DFT results

compound; case; method; remark; result
amorphous In-Ga oxide (In:Ga = 3:1); O atom (bonded to 3 In and 1 Ga at 1.85 to 2.35 Å), defect-free, quenched sample 1; HSE06 on r2SCAN geometries; "such values missed their lab check; a learned potential made the glass"; ¹⁷O quadrupole coupling constant (C_Q) -3.30 MHz
amorphous mixed oxide of indium, gallium and zinc in the atomic proportions 1:1:2; O atom (bonded to 1 In, 1 Ga and 2 Zn at 1.89 to 2.18 Å), pristine structure from quench run 4; r2SCAN with semicore states; "such values missed their lab check; a learned potential made the glass"; ¹⁷O quadrupole coupling constant (C_Q) 1.89 MHz
amorphous Ga-Zn-O with Ga:Zn = 1:2; "O atom (bonded to 1 Ga and 2 Zn; to 1 Ga and 3 Zn without the defect; 3.86 Å from the defect) at interstitial H (charge -1; as a hydroxyl; nearest metals Zn at 2.5 Å, Zn at 2.7 Å, Zn at 2.8 Å, Ga at 2.9 Å and Ga at 3.0 Å)"; LAK on r2SCAN geometries; "such values missed their lab check; a learned potential made the glass; it may ionize in a larger cell; metals trap two of the electrons, and in HSE06 such forms are almost never as stable as charge +1"; ¹⁷O quadrupole coupling constant (C_Q) 4.31 MHz
InGaZnO4 in the amorphous state; "O atom (bonded to 1 In and 2 Ga; 3.44 Å from the defect) at an O vacancy holding one H (charge -1; as H on metal; the missing O was bonded to 1 In, 2 Ga and 1 Zn; nearest metals Zn at 1.8 Å, Ga at 2.2 Å, Ga at 2.4 Å, In at 2.5 Å and Ga at 2.9 Å)"; LAK on r2SCAN geometries; "such values missed their lab check; a learned potential made the glass; it may ionize in a larger cell; metals trap two of the electrons, and in HSE06 such forms are almost never as stable as charge +1; includes a lasting rearrangement of the glass"; ¹⁷O quadrupole coupling constant (C_Q) 3.15 MHz
amorphous mixed oxide of indium, gallium and zinc in the atomic proportions 3:1:1; "O atom (bonded to 2 In and 1 Zn; to 2 In and 2 Zn without the defect; 3.21 Å from the defect) at interstitial H (charge -1; as a hydroxyl; nearest metals In at 2.5 Å, Zn at 2.7 Å, In at 2.7 Å, In at 2.8 Å and Zn at 3.1 Å)"; r²SCAN; "such values missed their lab check; a learned potential made the glass; it may ionize in a larger cell; metals trap two of the electrons, and in HSE06 such forms are almost never as stable as charge +1"; "¹⁷O quadrupole coupling constant (C_Q) 3.44 MHz; ηQ 0.66"
amorphous In-Ga-Zn oxide (In:Ga:Zn = 2:2:1); O atom (bonded to 2 In and 1 Zn at 1.95 to 2.15 Å), defect-free, quenched sample 7; r²SCAN; "such values missed their lab check; a learned potential made the glass"; "¹⁷O quadrupole coupling constant (C_Q) 6.25 MHz; ηQ 0.45"
amorphous mixed oxide of indium, gallium and zinc in the atomic proportions 1:3:6; "O atom (bonded to 1 Ga and 3 Zn; 3.04 Å from the defect) at an O vacancy holding one H (charge +1; as H on metal; the missing O was bonded to 2 Ga and 2 Zn; nearest metals Ga at 1.9 Å, Zn at 2.1 Å, Zn at 2.5 Å, Ga at 3.0 Å and Zn at 3.1 Å)"; HSE06 on r2SCAN geometries; "such values missed their lab check; a learned potential made the glass"; ¹⁷O quadrupole coupling constant (C_Q) -3.10 MHz
amorphous Ga-Zn-O with Ga:Zn = 5:1; "O atom (bonded to 3 Ga; 3.00 Å from the defect) at interstitial H (charge -1; as a hydroxyl; nearest metals Ga at 2.4 Å, Ga at 2.6 Å, Ga at 2.6 Å, Ga at 2.8 Å and Zn at 2.8 Å)"; r²SCAN; "such values missed their lab check; a learned potential made the glass; it may ionize in a larger cell; metals trap two of the electrons, and in HSE06 such forms are almost never as stable as charge +1; includes a lasting rearrangement of the glass"; "¹⁷O quadrupole coupling constant (C_Q) 4.93 MHz; ηQ 0.88"
amorphous mixed oxide of indium, gallium and zinc in the atomic proportions 1:3:2; "O atom (of a hydroxyl; neighbours Ga at 1.92 Å (which has 5 O), In at 2.18 Å (5 O); H at 0.980 Å; 0.98 Å from the defect) at interstitial H (charge +1; as a hydroxyl; nearest metals Ga at 2.5 Å, In at 2.6 Å, Zn at 2.7 Å, Ga at 2.9 Å and Ga at 3.3 Å)"; HSE06 on r2SCAN geometries; "such values missed their lab check; a learned potential made the glass"; "¹⁷O quadrupole coupling constant (C_Q) 6.79 MHz; ηQ 0.77"
amorphous mixed oxide of indium, gallium and zinc in the atomic proportions 2:1:1; "O atom (bonded to 3 In and 1 Zn; 3.45 Å from the defect) at an O vacancy (charge +2; the missing O was bonded to 2 In, 1 Ga and 1 Zn; nearest metals Zn at 2.2 Å, Ga at 2.4 Å, In at 2.4 Å, In at 2.6 Å and Zn at 3.5 Å)"; LAK on r2SCAN geometries; "such values missed their lab check; a learned potential made the glass"; ¹⁷O quadrupole coupling constant (C_Q) 2.07 MHz
amorphous Ga-Zn-O with Ga:Zn = 1:5; "O atom (bonded to 1 Ga and 3 Zn; 2.86 Å from the defect) at interstitial H (charge +1; as a hydroxyl; nearest metals Zn at 2.4 Å, Zn at 2.6 Å, Zn at 2.6 Å, Zn at 3.0 Å and Ga at 3.0 Å)"; LAK on r2SCAN geometries; "such values missed their lab check; a learned potential made the glass"; ¹⁷O quadrupole coupling constant (C_Q) -3.60 MHz
amorphous In-Ga-O with In:Ga = 1:1; "O atom (bonded to 2 In and 1 Ga; 3.64 Å from the defect) at an O vacancy holding one H (charge -1; as H on metal; the missing O was bonded to 3 In and 1 Ga; nearest metals Ga at 1.7 Å, In at 1.8 Å, In at 2.5 Å, Ga at 3.6 Å and Ga at 3.7 Å)"; HSE06 on r2SCAN geometries; "such values missed their lab check; a learned potential made the glass; metals trap two of the electrons, and in HSE06 such forms are almost never as stable as charge +1"; ¹⁷O quadrupole coupling constant (C_Q) 5.40 MHz
amorphous mixed oxide of indium, gallium and zinc in the atomic proportions 3:1:2; O atom (bonded to 3 In and 1 Zn at 2.04 to 2.41 Å), pristine structure from quench run 4; HSE06 on r2SCAN geometries; "such values missed their lab check; a learned potential made the glass"; ¹⁷O quadrupole coupling constant (C_Q) 3.40 MHz
amorphous Ga-Zn-O with Ga:Zn = 2:1; "O atom (bonded to 3 Ga; 3.27 Å from the defect) at an O vacancy holding one H (charge -1; as H on metal; the missing O was bonded to 2 Ga and 1 Zn; nearest metals Ga at 1.4 Å, Zn at 1.5 Å, Ga at 2.1 Å, Zn at 3.1 Å and Ga at 3.3 Å)"; r²SCAN; "such values missed their lab check; a learned potential made the glass; metals trap two of the electrons, and in HSE06 such forms are almost never as stable as charge +1"; "¹⁷O quadrupole coupling constant (C_Q) 5.48 MHz; ηQ 0.31"
amorphous mixed oxide of indium, gallium and zinc in the atomic proportions 10:1:1; "O atom (bonded to 2 In and 2 Ga; 2.66 Å from the defect) at interstitial H (charge -1; as a hydroxyl; nearest metals In at 2.6 Å, Ga at 2.6 Å, Ga at 2.8 Å, In at 2.8 Å and In at 3.1 Å)"; HSE06 on r2SCAN geometries; "such values missed their lab check; a learned potential made the glass; it may ionize in a larger cell; metals trap two of the electrons, and in HSE06 such forms are almost never as stable as charge +1; includes a lasting rearrangement of the glass"; ¹⁷O quadrupole coupling constant (C_Q) -1.62 MHz
In2O3 in the amorphous state; "O atom (bonded to 3 In; 3.16 Å from the defect) at an O vacancy (charge 0; the missing O was bonded to 3 In; nearest metals In at 1.8 Å, In at 1.8 Å, In at 2.5 Å, In at 3.4 Å and In at 3.7 Å)"; r²SCAN; "such values missed their lab check; a learned potential made the glass"; "¹⁷O quadrupole coupling constant (C_Q) 5.74 MHz; ηQ 0.28"
amorphous In-Zn-O with In:Zn = 2:1; "O atom (bonded to 1 In and 3 Zn; 2.58 Å from the defect) at an O vacancy holding one H (charge +1; as H on metal; the missing O was bonded to 3 In and 1 Zn; nearest metals Zn at 2.2 Å, In at 2.2 Å, In at 2.3 Å, In at 2.3 Å and Zn at 3.4 Å)"; HSE06 on r2SCAN geometries; "such values missed their lab check; a learned potential made the glass"; ¹⁷O quadrupole coupling constant (C_Q) 1.96 MHz
amorphous mixed oxide of indium, gallium and zinc in the atomic proportions 1:2:1; "O atom (bonded to 1 In, 1 Ga and 1 Zn; 3.38 Å from the defect) at an O vacancy holding one H (charge +1; as H on metal; the missing O was bonded to 1 In, 1 Ga and 1 Zn; nearest metals Ga at 1.8 Å, In at 2.1 Å, Zn at 2.5 Å, Ga at 2.8 Å and Zn at 3.4 Å)"; LAK on r2SCAN geometries; "such values missed their lab check; a learned potential made the glass"; ¹⁷O quadrupole coupling constant (C_Q) 4.56 MHz
amorphous mixed oxide of indium, gallium and zinc in the atomic proportions 3:2:1; "O atom (bonded to 2 Ga and 2 Zn; 3.97 Å from the defect) at an O vacancy (charge +2; the missing O was bonded to 4 In; nearest metals In at 2.4 Å, In at 2.6 Å, In at 2.6 Å, In at 2.7 Å and Ga at 3.8 Å)"; LAK on r2SCAN geometries; "such values missed their lab check; a learned potential made the glass"; ¹⁷O quadrupole coupling constant (C_Q) -2.45 MHz
amorphous In-Zn-O with In:Zn = 1:5; "O atom (bonded to 4 Zn; 2.96 Å from the defect) at interstitial H (charge -1; as a hydroxyl; nearest metals Zn at 2.4 Å, Zn at 2.4 Å, Zn at 2.6 Å, Zn at 2.8 Å and Zn at 2.9 Å)"; LAK on r2SCAN geometries; "such values missed their lab check; a learned potential made the glass; it may ionize in a larger cell; metals trap two of the electrons, and in HSE06 such forms are almost never as stable as charge +1; includes a lasting rearrangement of the glass; the sign means little, as η is near 1"; ¹⁷O quadrupole coupling constant (C_Q) 1.53 MHz
amorphous mixed oxide of indium, gallium and zinc in the atomic proportions 1:4:1; "O atom (bonded to 1 In and 2 Ga; 2.73 Å from the defect) at an O vacancy holding two H (charge 0; as two H on metals; the missing O was bonded to 1 In and 2 Ga; nearest metals Ga at 2.1 Å, Ga at 2.4 Å, In at 2.5 Å, Ga at 2.9 Å and Ga at 3.3 Å)"; HSE06 on r2SCAN geometries; "such values missed their lab check; a learned potential made the glass"; ¹⁷O quadrupole coupling constant (C_Q) 4.88 MHz
amorphous In-Zn-O with In:Zn = 1:3; "O atom (bonded to 4 Zn; 2.66 Å from the defect) at interstitial H (charge -1; as H on metal; nearest metals Zn at 1.7 Å, In at 1.9 Å, Zn at 2.6 Å, Zn at 2.8 Å and Zn at 3.2 Å)"; r²SCAN; "such values missed their lab check; a learned potential made the glass; usually not the lowest form at this charge"; "¹⁷O quadrupole coupling constant (C_Q) 3.25 MHz; ηQ 0.35"
amorphous In-Ga-O with In:Ga = 1:5; O atom (bonded to 2 In and 1 Ga at 1.91 to 2.09 Å), pristine structure from quench run 2; HSE06 on r2SCAN geometries; "such values missed their lab check; a learned potential made the glass"; ¹⁷O quadrupole coupling constant (C_Q) 5.62 MHz
amorphous In-Zn-O with In:Zn = 1:2; "O atom (bonded to 1 In and 3 Zn; 3.10 Å from the defect) at an O vacancy (charge 0; the missing O was bonded to 1 In and 3 Zn; nearest metals In at 1.9 Å, Zn at 2.0 Å, Zn at 2.5 Å, Zn at 2.6 Å and Zn at 3.3 Å)"; HSE06 on r2SCAN geometries; "such values missed their lab check; a learned potential made the glass; the structure isn't a minimum in HSE06; includes a lasting rearrangement of the glass"; ¹⁷O quadrupole coupling constant (C_Q) 2.93 MHz